compound & method & remark & result \\
\hline
WSi2 on Si(110), with segregated Ag & r²SCAN & - & interfacial energy 1.79 J m-2 \\
junction between InₓAl₁₋ₓAs (x = 0.9375) and In₀.₇₅Al₀.₂₅As₀.₄₃₇₅Sb₀.₅₆₂₅ grown on GaSb(001) & HSE06+SOC & - & ΔE_c (In₀.₇₅Al₀.₂₅As₀.₄₃₇₅Sb₀.₅₆₂₅ relative to In₀.₉₃₇₅Al₀.₀₆₂₅As) 0.541 eV; ΔE_v (In₀.₉₃₇₅Al₀.₀₆₂₅As relative to In₀.₇₅Al₀.₂₅As₀.₄₃₇₅Sb₀.₅₆₂₅) -0.403 eV; calculated band gap of In₀.₉₃₇₅Al₀.₀₆₂₅As 0.359 eV; calculated band gap of In₀.₇₅Al₀.₂₅As₀.₄₃₇₅Sb₀.₅₆₂₅ 0.497 eV \\
Fm-3m CoSi2(110) on Cmc21 Bi2SiO5(100) & r2SCAN+rVV10 with HSE06 band edges & this method failed a lab check: a barrier's change between two metals on one substrate & p-type Schottky barrier 2.54 eV \\
cubic AlP(110)/tetragonal Ga₂AsP(100) [zincblende (110)] heterojunction & r2SCAN+rVV10 with dielectric-dependent hybrid r2SCAN band edges & not checked against measurements & ΔE_v (AlP relative to Ga₂AsP) -1.11 eV; ΔE_c (AlP relative to Ga₂AsP) -0.41 eV \\
monoclinic CuAl(001)/orthorhombic CoAsS(010) junction & r2SCAN+rVV10 & this method failed a lab check: work of separation & interfacial work of separation 1.71 J m-2 \\
Pm-3m NiAl(110) on P63/mmc Ho(0001) & r2SCAN+rVV10 & - & interfacial work of separation 3.00 J m-2; smallest cross-interface atomic separation 2.68 Å; work function of NiAl minus that of Ho 1.52 eV \\
crystalline Nb₃AlN₄/ZrO₂ interface & r²SCAN & a learned potential made the glass & work function Φ of the detached electrode 2.810 eV; work of separation W_sep without relaxation 2.316 J m-2 \\
hexagonal SrAg₅(11-21) on an orthorhombic Si₂N₂O(110) substrate & r2SCAN+rVV10 with HSE06 band edges & this method failed a lab check: a barrier's change between two metals on one substrate & n-type Schottky barrier 3.87 eV; p-type Schottky barrier 2.78 eV \\
1L-MgAl₂Se₄/1L-GeS & r2SCAN+rVV10 with HSE06 band edges & - & ΔE_c (MgAl₂Se₄ relative to GeS) -0.191 eV \\
Fd-3m NdPt2(111) on Pm-3m ScPt3(111) & r2SCAN+rVV10 & - & interfacial work of separation 3.73 J m-2; smallest cross-interface atomic separation 2.70 Å; work function of NdPt₂ minus that of ScPt₃ -1.00 eV \\
V₂O₅(001) (shcherbinaite type) covered by Rh(111) & r2SCAN+rVV10 & this method failed a lab check: a work of adhesion's change between two substrates & interfacial work of separation 0.93 J m-2; min(W_sep, 2γ_metal) 0.93 J m-2; θ_c 131 degrees \\
cubic TmAu(111) on a tetragonal TeO₂(101) substrate & r2SCAN+rVV10 with HSE06 band edges & this method failed a lab check: a barrier's change between two metals on one substrate; 4f levels left out & n-type Schottky barrier 0.63 eV; p-type Schottky barrier 3.50 eV \\
Ni₂Si/InP(100) interface & r2SCAN with HSE06 band edges & this method failed a lab check: a barrier's change between two contacts on one III–V crystal; this method failed a lab check: a barrier's change between two nitrides or other such compounds on Si or Ge & n-type Schottky barrier 0.44 eV; p-type Schottky barrier 0.90 eV \\
Hf-ended SrHfO₃(101) (orthorhombic perovskite type) covered by Ti(0001) & r2SCAN+rVV10 & - & interface distance d_int 1.32 Å \\
cubic ErSb(100) on a half-Heusler LiAlSi(110) substrate & r2SCAN+rVV10 with HSE06 band edges & this method failed a lab check: a barrier's change between two metals on one substrate; 4f levels left out & n-type Schottky barrier 0.29 eV; p-type Schottky barrier 0.17 eV \\
P42/nmc HfO2(100) on P63/mmc Mg3BN3(10-10) & r2SCAN+rVV10 with HSE06 band edges & - & ΔE_v (HfO₂ relative to Mg₃BN₃) -2.11 eV; ΔE_c (HfO₂ relative to Mg₃BN₃) 1.61 eV \\